Si(CH3)3–OSiH3 + H3O⁺(aq) (Si–O acid hydrolysis, low-k OSG cluster model) (direct mechanism with no adduct intermediate, 3 additional explicit waters, etchant concentration 1 mol/L) was studied in LC-ωPBE-D3(BJ)/SMD//B3LYP-D4 (remark: this method missed its lab check; probably too high, as the hydronium must stay beside the bond), where its overall free-energy barrier ΔG‡ (25 °C, largest climb from the reactants or any earlier minimum) equals 96.4 kJ/mol and its log₁₀(k_TST/s⁻¹) per bond (25 °C, [etchant] = 1 M) equals -4.1.